Relaxed structures from a DFT study of an O vacancy holding one H in amorphous In-Ge oxide (In:Ge = 5:1)

They can include metastable forms and reference structures, such as a clean host or a free molecule. Learned potentials proposed many of the starting structures, and made any amorphous part.

A periodic cell (Ge10HIn50O94, charge +1), relaxed in r2SCAN:
155
Lattice="12.8137 0 0 0 12.8137 0 0 0 12.8137" pbc="T T T"
In 9.078 11.084 0.052
O 12.345 5.503 0.156
O 9.633 8.936 0.366
In 11.291 0.74 0.488
In 3.08 10.974 0.493
O 4.514 3.212 0.656
O 4.855 6.546 0.726
O 1.962 6.857 0.79
O 6.355 8.708 0.78
O 8.279 6.393 0.951
O 12.124 2.633 1.109
O 0.274 12.715 1.115
In 1.272 4.873 1.234
In 12.508 10.654 1.153
O 12.794 8.636 1.342
In 4.496 1.254 1.405
O 10.606 11.51 1.496
O 4.359 11.924 1.744
In 7.861 2.34 1.775
O 9.729 1.278 1.907
O 2.441 1.357 1.872
In 8.256 8.436 1.851
O 9.38 3.947 1.981
O 6.752 4.258 1.967
Ge 5.19 7.884 1.985
O 3.836 9.031 2.039
O 8.195 10.639 2.038
In 6.354 11.475 1.983
In 4.701 4.683 2.103
O 1.787 10.626 2.184
H 9.62 0.397 2.289
O 6.415 0.792 2.333
Ge 8.204 5.218 2.274
In 1.815 8.271 2.41
O 2.717 4.432 2.679
In 11.26 3.252 2.815
O 0.028 4.659 3.024
O 6.621 7.661 3.045
In 1.169 12.727 3.024
O 4.245 6.647 3.129
O 4.654 2.425 3.394
In 9.677 11.069 3.505
In 2.486 2.634 3.619
O 12.323 11.526 3.643
O 9.228 8.789 3.687
O 5.728 10.443 3.748
In 3.626 10.685 3.659
O 8.38 5.862 3.859
O 0.547 1.763 3.966
O 7.645 2.265 3.994
O 0.792 7.264 4.048
Ge 5.998 1.643 4.242
Ge 0.028 5.694 4.443
O 2.759 12.438 4.394
O 11.145 6.141 4.566
O 10.38 2.997 4.654
O 5.523 4.892 4.713
O 2.773 9.063 4.741
In 9.294 1.151 4.829
Ge 4.585 6.395 4.822
In 7.47 7.934 4.919
O 5.487 0.135 5.016
In 10.518 8.115 5.185
In 9.562 4.903 5.316
O 10.586 10.343 5.336
Ge 12.029 11.339 5.344
In 6.365 11.127 5.615
O 2.679 2.529 5.736
O 5.471 7.665 5.661
O 3.149 6.25 5.759
In 1.018 8.476 5.812
O 0.614 4.85 5.87
In 0.571 1.673 6.029
O 5.912 2.352 5.998
O 11.701 0.11 6.068
O 8.937 7.031 6.104
O 7.699 9.64 6.134
Ge 6.135 4.077 6.182
O 0.561 10.584 6.166
In 3.626 0.248 6.266
O 4.43 10.815 6.549
In 2.857 4.4 6.627
O 7.782 4.506 6.565
O 11.974 8.105 6.578
In 3.868 8.736 6.602
O 8.842 1.43 6.898
O 1.746 0.343 7.139
O 10.373 4.787 7.297
O 4.972 4.57 7.403
O 12.346 2.47 7.586
O 2.076 8.198 7.572
O 6.973 11.829 7.567
In 10.531 0.502 7.838
In 12.436 4.585 7.925
In 0.887 11.502 8.029
In 6.684 1.035 8.06
In 9.052 3.326 8.099
In 8.724 6.564 8.101
In 8.479 10.165 8.065
O 4.602 0.353 8.239
O 1.936 4.667 8.399
O 9.966 11.464 8.532
O 6.587 6.733 8.642
O 9.587 8.384 8.598
O 4.5 8.876 8.587
In 5.179 10.98 8.588
In 11.66 8.233 8.697
O 12.602 6.449 8.782
O 7.107 2.865 8.853
In 1.814 6.756 9.084
O 12.273 12.722 9.065
O 12.612 10.014 9.173
O 10.117 1.944 9.324
In 6.072 4.702 9.291
O 6.878 9.603 9.308
O 8.59 4.992 9.377
Ge 5.883 8.16 9.395
O 2.459 11.237 9.364
In 0.076 1.822 9.579
O 0 3.869 10.008
In 3.382 0.192 10.18
O 7.359 0.437 10.203
O 2.123 1.817 10.164
O 4.616 3.528 10.241
In 11.169 11.326 10.317
In 2.509 3.891 10.422
O 3.051 5.922 10.559
O 5.037 11.621 10.569
In 1.391 10.004 10.715
O 1.26 7.907 10.843
O 9.44 10.137 10.922
In 8.983 1.653 11.038
O 5.271 7.719 10.963
O 11.2 7.803 10.996
O 8.433 7.246 11.182
In 8.857 5.138 11.433
Ge 6.253 12.601 11.397
O 6.744 4.985 11.461
Ge 9.67 8.474 11.468
O 12.419 1.506 11.625
O 9.988 3.512 11.723
O 12.535 10.685 11.838
O 10.018 12.737 11.793
In 5.778 3.075 11.879
O 5.098 0.978 12.031
In 12.074 3.694 11.968
In 3.292 7.395 11.987
O 2.979 9.47 12.015
O 2.509 12.545 12.075
In 6.6 6.945 12.349
O 1.607 3.536 12.422
In 12.756 7.435 12.429
O 7.597 2.225 12.513
In 1.444 1.411 12.743
O 7.057 11.763 12.706

A periodic cell (Ge10HIn50O94, charge +1), relaxed in HSE06:
155
Lattice="12.8137 0 0 0 12.8137 0 0 0 12.8137" pbc="T T T"
O 12.356 5.476 0.143
In 9.084 11.088 0.057
O 9.593 8.943 0.382
In 11.297 0.743 0.496
In 3.064 11.006 0.456
O 4.532 3.194 0.669
O 4.841 6.544 0.726
O 1.948 6.841 0.773
O 6.329 8.691 0.8
O 8.219 6.433 1.002
O 12.097 2.646 1.102
In 12.513 10.664 1.129
O 0.277 12.727 1.133
In 1.271 4.856 1.217
O 12.766 8.639 1.282
In 4.499 1.239 1.419
O 10.621 11.505 1.493
O 4.365 11.885 1.714
O 9.689 1.284 1.841
In 7.828 2.346 1.764
O 2.459 1.342 1.887
O 9.334 3.978 1.932
In 8.227 8.464 1.875
O 6.728 4.258 1.994
Ge 5.185 7.859 2.002
O 8.202 10.665 2.042
In 6.363 11.497 1.982
In 4.682 4.682 2.076
O 3.81 8.972 2.095
O 1.779 10.595 2.132
H 9.578 0.431 2.273
O 6.404 0.79 2.3
Ge 8.165 5.234 2.286
In 1.761 8.275 2.339
O 2.708 4.399 2.643
In 11.203 3.366 2.743
O 0.016 4.697 3.012
In 1.203 12.709 3.035
O 4.303 6.588 3.138
O 6.606 7.711 3.079
O 4.653 2.401 3.421
In 9.69 11.109 3.492
In 2.502 2.634 3.637
In 3.646 10.616 3.628
O 9.204 8.802 3.703
O 12.374 11.522 3.653
O 5.745 10.486 3.754
O 8.373 5.852 3.87
O 0.623 1.71 4.003
O 7.636 2.225 3.978
O 0.799 7.303 4.029
Ge 5.991 1.661 4.292
Ge 0.024 5.736 4.429
O 2.798 12.355 4.377
O 11.141 6.174 4.54
O 10.361 3.043 4.577
In 9.324 1.183 4.796
O 5.554 4.884 4.756
Ge 4.621 6.377 4.836
O 2.807 9.086 4.827
In 7.476 7.953 4.935
O 5.511 0.147 5.059
In 10.519 8.133 5.171
In 9.577 4.924 5.315
O 10.604 10.353 5.291
Ge 12.047 11.339 5.34
In 6.384 11.137 5.622
O 2.655 2.588 5.744
O 3.177 6.233 5.746
O 5.484 7.655 5.678
In 1.043 8.474 5.827
O 0.601 4.93 5.868
O 5.945 2.366 6.019
O 11.737 0.088 6.099
In 0.628 1.656 6.051
O 8.946 7.047 6.101
Ge 6.154 4.085 6.22
O 7.694 9.651 6.16
O 0.545 10.566 6.192
In 3.639 0.091 6.267
In 2.86 4.421 6.643
O 7.799 4.525 6.57
O 11.98 8.12 6.553
In 3.889 8.725 6.631
O 4.479 10.805 6.586
O 8.912 1.446 6.848
O 1.777 0.287 7.115
O 10.384 4.755 7.279
O 4.987 4.577 7.428
O 12.409 2.476 7.587
O 2.1 8.152 7.577
O 6.991 11.851 7.579
In 10.523 0.489 7.832
In 12.438 4.583 7.912
In 0.844 11.503 8.038
In 6.638 1.032 8.09
In 9.05 3.312 8.07
In 8.695 6.564 8.08
In 8.489 10.156 8.074
O 4.594 0.316 8.246
O 1.936 4.678 8.406
O 9.954 11.464 8.544
O 9.581 8.365 8.581
O 4.528 8.9 8.602
In 5.244 10.979 8.609
O 6.583 6.742 8.668
In 11.645 8.225 8.665
O 7.095 2.867 8.793
O 12.581 6.448 8.77
In 1.786 6.741 9.094
O 12.255 12.733 9.07
O 12.574 10.001 9.172
O 10.071 1.926 9.308
In 6.082 4.696 9.298
O 8.568 4.987 9.338
O 6.896 9.598 9.324
Ge 5.889 8.165 9.418
O 2.382 11.238 9.394
In 0.092 1.822 9.581
O 12.8 3.859 10.001
O 2.143 1.828 10.085
In 3.344 0.17 10.151
O 7.331 0.463 10.22
O 4.63 3.55 10.264
In 11.159 11.325 10.317
In 2.522 3.883 10.415
O 3.013 5.921 10.579
O 5.025 11.642 10.57
In 1.352 9.977 10.713
O 1.24 7.898 10.841
O 9.459 10.125 10.944
In 8.986 1.644 11.043
O 5.275 7.722 10.98
O 11.186 7.795 11.017
O 8.444 7.229 11.215
In 8.846 5.123 11.379
Ge 6.243 12.605 11.414
O 6.751 4.989 11.461
Ge 9.667 8.466 11.498
O 12.439 1.508 11.633
O 9.992 3.526 11.683
O 12.54 10.724 11.826
O 10.024 12.742 11.802
In 5.777 3.07 11.89
In 12.07 3.682 11.948
In 3.284 7.394 11.986
O 2.929 9.461 12.039
O 5.122 0.979 12.072
O 2.526 12.598 12.075
O 1.618 3.517 12.413
In 6.599 6.94 12.366
In 12.742 7.4 12.409
O 7.608 2.264 12.498
O 7.065 11.746 12.691
In 1.439 1.417 12.78

A periodic cell (Ge10HIn50O94, charge +1), relaxed in r2SCAN:
155
Lattice="12.8137 0 0 0 12.8137 0 0 0 12.8137" pbc="T T T"
O 12.368 5.489 0.145
O 9.59 8.972 0.337
In 11.252 0.765 0.437
In 3.071 11.026 0.476
O 4.488 3.219 0.699
O 4.899 6.599 0.766
O 1.991 6.819 0.773
O 6.393 8.814 0.868
O 8.288 6.441 1.012
In 12.571 10.643 1.025
O 12.212 2.639 1.07
O 0.261 12.729 1.135
In 1.283 4.83 1.229
O 10.7 11.533 1.18
O 0.022 8.631 1.291
In 4.528 1.247 1.435
O 4.389 11.902 1.743
In 7.993 2.281 1.796
O 2.461 1.318 1.897
O 6.769 4.227 1.948
In 8.316 8.537 1.932
O 9.851 1.232 2.01
O 9.399 3.975 1.971
Ge 5.217 7.918 2.034
In 6.391 11.414 1.974
In 4.729 4.686 2.145
O 3.825 9.031 2.063
O 8.337 10.798 2.068
O 1.758 10.651 2.188
Ge 8.193 5.218 2.295
O 6.459 0.766 2.373
In 1.829 8.231 2.39
O 2.729 4.426 2.699
In 11.231 3.164 2.765
O 0.044 4.567 3.013
In 9.812 12.075 3.011
In 1.134 12.676 3.038
O 6.638 7.657 3.074
O 4.257 6.651 3.167
O 4.659 2.393 3.411
In 2.483 2.611 3.609
In 3.645 10.672 3.649
O 12.027 11.58 3.628
O 5.747 10.409 3.75
O 9.206 8.615 3.777
O 8.32 5.775 3.917
O 0.54 1.708 3.963
O 7.649 2.298 4.017
O 0.793 7.208 4.019
Ge 6.022 1.603 4.22
Ge 0.052 5.618 4.416
O 2.741 12.4 4.388
O 11.162 6.026 4.55
O 10.429 3.02 4.675
O 5.493 4.861 4.745
O 2.757 9.063 4.736
In 9.294 1.269 4.918
Ge 4.62 6.401 4.855
In 7.506 7.927 4.95
O 5.488 0.102 5.005
In 10.535 7.961 5.15
In 9.545 4.864 5.347
Ge 11.838 11.378 5.346
H 9.547 10.454 5.485
In 6.368 11.1 5.627
O 2.677 2.514 5.732
O 5.508 7.675 5.694
O 10.486 10.252 5.68
O 3.199 6.293 5.833
In 1.001 8.482 5.759
O 0.655 4.807 5.858
In 0.553 1.687 6.019
O 5.912 2.303 6.008
O 11.585 0.15 6.06
O 7.831 9.714 6.114
O 0.407 10.594 6.06
In 3.621 0.279 6.236
Ge 6.124 4.03 6.204
O 8.934 6.976 6.154
O 11.984 8.034 6.531
O 4.439 10.761 6.546
In 2.864 4.396 6.621
O 7.766 4.461 6.598
In 3.846 8.698 6.614
O 8.807 1.447 6.954
O 1.713 0.301 7.065
O 10.372 4.778 7.329
O 4.968 4.518 7.434
O 12.335 2.466 7.579
O 2.018 8.254 7.559
O 6.941 11.819 7.589
In 10.521 0.542 7.882
In 12.437 4.584 7.93
In 0.869 11.467 7.956
In 6.655 1.034 8.067
In 9.033 3.345 8.14
In 8.459 10.184 8.145
O 4.571 0.352 8.206
In 8.701 6.57 8.151
O 1.942 4.68 8.393
O 9.951 11.497 8.537
O 9.582 8.386 8.617
O 4.44 8.832 8.628
In 5.118 10.973 8.586
O 6.556 6.728 8.68
In 11.656 8.222 8.653
O 12.614 6.454 8.775
O 7.107 2.843 8.915
O 12.293 12.72 9.025
In 1.835 6.765 9.054
O 12.615 10 9.11
O 10.129 1.986 9.345
In 6.074 4.69 9.332
O 6.821 9.603 9.304
O 2.467 11.233 9.294
O 8.555 4.995 9.418
Ge 5.843 8.151 9.428
In 0.097 1.819 9.566
O 2.15 1.858 10.022
O 12.808 3.869 9.992
In 3.339 0.209 10.144
O 7.325 0.417 10.202
O 4.641 3.519 10.298
In 11.188 11.338 10.286
In 2.543 3.904 10.413
O 3.11 5.945 10.521
In 1.432 9.979 10.641
O 4.983 11.652 10.562
O 1.296 7.895 10.82
O 9.454 10.111 10.856
In 8.939 1.665 11.012
O 5.302 7.775 11.039
O 11.223 7.804 10.997
O 8.447 7.237 11.191
Ge 6.214 12.608 11.402
O 6.738 5.016 11.523
In 8.844 5.128 11.482
Ge 9.687 8.464 11.457
O 12.441 1.492 11.601
O 9.987 3.507 11.738
O 12.601 10.7 11.744
O 9.993 12.755 11.687
In 12.077 3.691 11.943
In 5.793 3.103 11.959
In 3.323 7.398 11.989
O 2.949 9.482 12.043
O 5.109 0.991 12.086
O 2.49 12.594 12.056
O 1.641 3.529 12.39
In 6.651 7.006 12.419
In 12.794 7.403 12.397
O 7.613 2.21 12.543
O 7.022 11.724 12.679
In 1.416 1.43 12.812
In 9.041 11.093 12.753

A periodic cell (Ge10HIn50O94, charge +1), relaxed in HSE06:
155
Lattice="12.8137 0 0 0 12.8137 0 0 0 12.8137" pbc="T T T"
In 1.417 1.429 0.015
O 12.383 5.465 0.13
In 11.258 0.77 0.443
O 9.55 8.978 0.362
In 3.059 11.048 0.443
O 4.511 3.203 0.71
O 4.883 6.591 0.763
O 1.974 6.809 0.755
O 6.366 8.782 0.878
In 12.568 10.653 1.005
O 12.184 2.652 1.069
O 8.238 6.475 1.061
O 0.263 12.736 1.145
In 1.285 4.817 1.213
O 12.804 8.636 1.235
O 10.705 11.534 1.186
In 4.524 1.237 1.446
O 4.39 11.871 1.711
In 7.971 2.284 1.788
O 2.47 1.307 1.905
O 9.364 3.997 1.939
O 9.813 1.23 1.958
O 6.754 4.23 1.973
Ge 5.21 7.889 2.044
In 8.285 8.558 1.957
In 6.394 11.448 1.976
In 4.715 4.676 2.132
O 3.797 8.969 2.113
O 1.748 10.623 2.141
O 8.332 10.824 2.07
Ge 8.165 5.229 2.306
In 1.771 8.237 2.32
O 6.437 0.771 2.364
In 11.196 3.262 2.716
O 2.72 4.393 2.663
O 0.035 4.612 3.005
In 9.815 12.107 2.995
In 1.154 12.66 3.04
O 6.62 7.713 3.108
O 4.313 6.592 3.175
O 4.653 2.376 3.433
In 2.492 2.608 3.623
In 3.655 10.611 3.617
O 12.062 11.586 3.638
O 5.752 10.452 3.746
O 9.189 8.62 3.795
O 8.32 5.773 3.924
O 0.603 1.661 3.997
O 7.643 2.264 4.002
O 0.798 7.254 4.003
Ge 6.014 1.612 4.248
Ge 0.05 5.664 4.406
O 2.765 12.323 4.369
O 11.159 6.062 4.531
O 10.412 3.062 4.611
O 5.521 4.853 4.782
O 2.793 9.092 4.828
In 9.318 1.304 4.891
Ge 4.645 6.381 4.869
O 5.512 0.108 5.037
In 7.507 7.922 4.967
In 10.533 7.976 5.148
In 9.558 4.885 5.346
Ge 11.858 11.385 5.346
H 9.579 10.489 5.404
In 6.386 11.103 5.62
O 2.642 2.58 5.732
O 5.513 7.662 5.71
O 10.49 10.276 5.664
O 3.215 6.275 5.818
In 1.029 8.482 5.78
O 0.64 4.896 5.863
In 0.619 1.669 6.043
O 5.945 2.311 6.019
O 11.62 0.134 6.095
O 7.805 9.703 6.133
O 0.4 10.585 6.087
In 3.639 0.087 6.242
Ge 6.138 4.031 6.231
O 8.944 6.982 6.158
O 11.991 8.066 6.511
In 2.854 4.418 6.633
O 7.78 4.473 6.594
In 3.87 8.699 6.644
O 4.481 10.77 6.58
O 8.854 1.456 6.914
O 1.75 0.248 7.049
O 10.382 4.741 7.309
O 4.979 4.523 7.449
O 12.401 2.47 7.58
O 2.05 8.204 7.57
O 6.971 11.838 7.582
In 10.507 0.527 7.88
In 12.435 4.578 7.921
In 0.821 11.475 7.97
In 6.628 1.038 8.062
In 9.027 3.335 8.114
In 8.674 6.575 8.139
In 8.48 10.169 8.126
O 4.577 0.314 8.21
O 1.943 4.685 8.405
In 11.645 8.217 8.627
O 9.582 8.371 8.596
O 4.489 8.877 8.633
In 5.21 10.981 8.605
O 9.935 11.496 8.557
O 6.555 6.738 8.701
O 12.591 6.452 8.76
O 7.09 2.85 8.85
O 12.272 12.732 9.035
In 1.803 6.746 9.07
O 12.578 9.991 9.112
O 10.085 1.969 9.328
In 6.077 4.684 9.33
O 6.863 9.599 9.319
O 2.387 11.235 9.323
O 8.54 4.994 9.381
Ge 5.861 8.163 9.448
In 0.109 1.821 9.57
O 2.164 1.858 9.978
O 12.788 3.86 9.987
In 3.307 0.181 10.113
O 7.3 0.452 10.214
O 4.652 3.544 10.321
In 11.176 11.337 10.291
In 2.557 3.893 10.412
O 3.062 5.942 10.548
In 1.396 9.958 10.644
O 4.981 11.672 10.561
O 1.27 7.892 10.815
O 9.477 10.099 10.89
In 8.945 1.654 11.02
O 5.306 7.77 11.044
O 11.204 7.791 11.025
O 8.456 7.223 11.225
In 8.836 5.117 11.429
Ge 6.209 12.619 11.414
O 6.749 5.013 11.519
Ge 9.684 8.457 11.498
O 12.454 1.497 11.611
O 9.989 3.521 11.702
O 12.602 10.733 11.735
O 9.997 12.758 11.699
In 12.071 3.682 11.929
In 5.796 3.099 11.968
In 3.317 7.397 11.989
O 5.133 0.994 12.124
O 2.909 9.471 12.06
O 2.506 12.628 12.052
O 1.65 3.509 12.385
In 6.646 6.992 12.432
In 12.78 7.373 12.379
O 7.624 2.241 12.532
O 7.029 11.718 12.668
In 9.043 11.097 12.765

A periodic cell (Ge10HIn50O94, charge +1), relaxed in r2SCAN:
155
Lattice="12.8137 0 0 0 12.8137 0 0 0 12.8137" pbc="T T T"
In 9.08 11.097 0.001
O 12.304 5.501 0.143
O 9.552 8.967 0.336
In 11.235 0.772 0.531
In 3.104 11.002 0.464
O 4.444 3.208 0.645
O 4.847 6.591 0.729
O 1.944 6.797 0.769
O 6.348 8.798 0.849
O 8.239 6.428 1.002
O 12.18 2.679 1.096
In 12.609 10.685 1.069
O 0.276 12.772 1.126
In 1.195 4.813 1.236
O 0.035 8.659 1.322
O 10.707 11.517 1.296
In 4.513 1.248 1.413
O 4.401 11.913 1.724
In 7.979 2.27 1.778
O 2.45 1.371 1.884
O 6.695 4.23 1.906
In 8.244 8.521 1.906
O 9.328 3.999 1.956
Ge 5.168 7.905 2.004
O 3.791 9.031 2.029
In 6.402 11.451 1.992
O 9.836 1.24 2.103
In 4.663 4.707 2.064
O 8.326 10.772 2.118
O 1.795 10.694 2.176
Ge 8.103 5.22 2.301
O 6.448 0.783 2.37
In 1.827 8.182 2.407
O 2.682 4.439 2.661
In 11.142 3.202 2.757
O 12.781 4.589 3.038
O 6.553 7.561 3.04
In 1.23 12.74 3.022
O 4.134 6.663 3.123
In 9.828 11.885 3.193
O 4.626 2.371 3.391
In 2.495 2.655 3.622
In 3.639 10.642 3.626
O 12.236 11.717 3.591
O 9.076 8.452 3.737
O 5.741 10.389 3.725
O 7.574 2.386 3.987
O 8.207 5.701 3.952
O 0.793 7.195 4.045
O 0.614 1.705 4.09
Ge 5.985 1.618 4.222
Ge 12.802 5.635 4.444
O 2.829 12.402 4.385
O 11.133 6.143 4.604
O 10.377 3.037 4.681
O 5.397 4.862 4.731
In 9.154 1.317 4.834
Ge 4.526 6.409 4.802
O 2.766 9.046 4.75
In 7.454 7.786 4.936
O 5.588 0.087 5.027
O 10.478 10.372 5.086
In 10.466 8.148 5.163
Ge 11.986 11.181 5.223
H 11.596 0.632 5.25
In 9.552 4.924 5.361
In 6.429 11.034 5.594
O 2.769 2.638 5.744
O 5.448 7.64 5.655
O 3.118 6.325 5.806
In 1.025 8.397 5.807
O 0.602 4.815 5.883
O 11.723 0.048 6.021
O 5.89 2.329 5.999
In 0.83 1.839 6.142
O 0.548 10.577 6.077
Ge 6.106 4.059 6.173
O 8.959 6.972 6.166
O 7.658 9.511 6.214
In 3.719 0.102 6.256
O 11.934 8.232 6.543
O 7.745 4.475 6.594
In 3.866 8.718 6.622
O 4.474 10.783 6.55
In 2.913 4.473 6.682
O 8.816 1.453 6.931
O 1.828 0.3 7.104
O 10.36 4.762 7.344
O 4.987 4.565 7.437
O 12.334 2.427 7.565
O 2.054 8.23 7.597
O 7.002 11.807 7.554
In 10.494 0.531 7.86
In 12.409 4.573 7.931
In 0.898 11.485 7.975
In 6.692 1.02 8.06
In 9.022 3.344 8.14
In 8.475 10.153 8.083
O 4.631 0.319 8.24
In 8.702 6.578 8.157
O 1.917 4.649 8.425
O 10.008 11.445 8.461
O 4.501 8.879 8.609
In 5.22 10.972 8.604
O 12.607 6.475 8.704
O 6.567 6.741 8.673
In 11.654 8.249 8.673
O 9.585 8.384 8.65
O 7.113 2.826 8.923
O 12.276 12.73 8.985
In 1.806 6.747 9.089
O 12.629 10.02 9.13
O 10.124 1.962 9.337
In 6.098 4.693 9.325
O 2.459 11.239 9.329
O 8.54 4.995 9.42
Ge 5.878 8.167 9.431
O 6.881 9.609 9.355
In 0.053 1.821 9.594
O 12.73 3.87 9.978
O 2.121 1.834 10.067
In 3.366 0.198 10.157
O 7.359 0.386 10.201
O 4.646 3.513 10.272
In 11.194 11.346 10.291
In 2.557 3.882 10.433
O 3.088 5.927 10.536
O 5.012 11.624 10.585
In 1.419 9.979 10.664
O 1.265 7.888 10.837
O 9.473 10.147 10.877
In 8.957 1.648 11.027
O 5.283 7.759 11.014
O 11.212 7.82 11.005
O 8.434 7.246 11.187
Ge 9.669 8.485 11.446
Ge 6.245 12.592 11.41
O 6.727 5.01 11.514
In 8.833 5.139 11.491
O 12.396 1.498 11.624
O 9.959 3.504 11.735
O 10.017 12.754 11.745
O 12.595 10.71 11.773
In 5.794 3.09 11.939
In 12.043 3.692 11.945
In 3.292 7.385 11.991
O 2.957 9.466 12.025
O 5.123 0.982 12.062
O 2.516 12.59 12.067
O 1.591 3.536 12.377
In 6.623 6.998 12.398
In 12.764 7.423 12.431
O 7.605 2.194 12.532
O 7.056 11.735 12.706
In 1.409 1.424 12.773

A periodic cell (Ge10HIn50O94, charge +1), relaxed in HSE06:
155
Lattice="12.8137 0 0 0 12.8137 0 0 0 12.8137" pbc="T T T"
In 9.081 11.106 0.022
O 12.315 5.482 0.117
O 9.514 8.98 0.358
In 3.084 11.042 0.429
In 11.238 0.789 0.554
O 4.468 3.191 0.659
O 4.827 6.582 0.724
O 1.918 6.797 0.757
O 6.313 8.766 0.852
O 8.179 6.472 1.048
O 12.203 2.709 1.083
In 12.59 10.707 1.065
O 0.271 12.785 1.147
In 1.186 4.798 1.213
O 12.801 8.673 1.271
O 10.695 11.535 1.335
In 4.515 1.24 1.432
O 4.401 11.889 1.693
In 7.968 2.291 1.775
O 2.46 1.36 1.899
O 9.296 4.049 1.92
O 6.677 4.241 1.938
In 8.205 8.537 1.922
In 4.646 4.708 2.037
Ge 5.157 7.876 2.012
In 6.398 11.479 1.995
O 9.846 1.334 2.066
O 3.761 8.968 2.084
O 1.789 10.664 2.124
O 8.308 10.778 2.123
Ge 8.072 5.245 2.312
In 1.757 8.207 2.336
O 6.439 0.785 2.364
O 2.671 4.407 2.612
In 11.103 3.279 2.686
O 12.774 4.625 3.026
In 1.267 12.723 3.032
O 4.2 6.595 3.132
O 6.535 7.626 3.075
In 9.815 11.822 3.238
O 4.62 2.333 3.42
In 2.507 2.664 3.631
In 3.65 10.575 3.608
O 12.316 11.68 3.596
O 9.069 8.47 3.739
O 5.747 10.431 3.728
O 7.579 2.347 3.979
O 8.204 5.719 3.957
O 0.79 7.244 4.022
O 0.69 1.658 4.138
Ge 5.988 1.613 4.25
Ge 12.797 5.679 4.423
O 2.859 12.322 4.373
O 10.37 3.083 4.611
O 11.123 6.169 4.564
In 9.214 1.335 4.771
O 5.425 4.844 4.771
Ge 4.579 6.39 4.814
O 2.793 9.072 4.84
In 7.469 7.801 4.947
O 10.516 10.364 5.029
O 5.609 0.086 5.063
In 10.476 8.147 5.138
Ge 12.015 11.176 5.216
H 11.675 0.625 5.272
In 9.561 4.939 5.346
In 6.44 11.032 5.6
O 2.754 2.734 5.741
O 5.478 7.627 5.675
O 3.164 6.333 5.799
In 1.047 8.389 5.824
O 0.588 4.923 5.885
O 11.712 0.012 6.024
O 5.918 2.325 6.011
O 0.527 10.557 6.125
In 0.906 1.836 6.174
Ge 6.121 4.048 6.202
O 8.973 6.983 6.163
O 7.679 9.534 6.216
In 3.727 12.781 6.252
O 11.94 8.229 6.518
O 7.758 4.485 6.584
O 4.524 10.746 6.585
In 2.922 4.522 6.708
In 3.882 8.683 6.65
O 8.888 1.453 6.859
O 1.854 0.249 7.079
O 10.363 4.732 7.317
O 5.001 4.564 7.456
O 12.397 2.438 7.558
O 2.069 8.17 7.607
O 7.015 11.818 7.568
In 10.468 0.507 7.859
In 12.401 4.577 7.913
In 0.857 11.494 7.992
In 6.647 1.011 8.057
In 9.016 3.321 8.093
In 8.681 6.573 8.134
In 8.479 10.138 8.089
O 4.617 0.278 8.233
O 1.916 4.663 8.438
O 9.991 11.435 8.483
In 11.638 8.249 8.638
O 9.577 8.365 8.634
O 4.52 8.889 8.623
In 5.268 10.965 8.624
O 12.572 6.473 8.714
O 6.568 6.742 8.696
O 7.095 2.824 8.834
O 12.249 12.742 8.986
In 1.764 6.733 9.115
O 12.592 10.012 9.137
O 10.066 1.939 9.316
In 6.116 4.68 9.323
O 8.518 4.981 9.375
Ge 5.879 8.163 9.449
O 6.891 9.596 9.362
O 2.385 11.245 9.363
In 0.064 1.825 9.59
O 2.139 1.848 9.98
O 12.684 3.858 9.955
In 3.329 0.183 10.129
O 7.333 0.424 10.22
O 4.67 3.533 10.295
In 11.179 11.343 10.3
In 2.586 3.873 10.428
O 3.039 5.927 10.566
O 5.004 11.654 10.58
In 1.377 9.965 10.675
O 1.242 7.892 10.844
O 9.483 10.142 10.908
In 8.965 1.638 11.038
O 5.281 7.747 11.023
O 11.194 7.823 11.033
O 8.447 7.23 11.22
In 8.832 5.128 11.427
Ge 6.238 12.602 11.425
O 6.744 5.004 11.512
Ge 9.662 8.484 11.484
O 12.407 1.503 11.626
O 9.961 3.516 11.703
O 12.588 10.75 11.775
O 10.021 12.761 11.772
In 12.04 3.685 11.919
In 5.802 3.084 11.953
In 3.278 7.391 11.994
O 2.918 9.468 12.046
O 5.148 0.984 12.107
O 2.523 12.646 12.064
O 1.61 3.522 12.354
In 6.616 6.982 12.408
In 12.742 7.403 12.417
O 7.619 2.221 12.53
O 7.061 11.726 12.699
In 1.395 1.439 12.808
